Q: What does PET-MAD-S 1.6 (machine-learned potential) give for In3PSb2 (P3m1)?
A: The lowest optical phonon at the zone centre (negative if imaginary) is 34.39 cm⁻¹.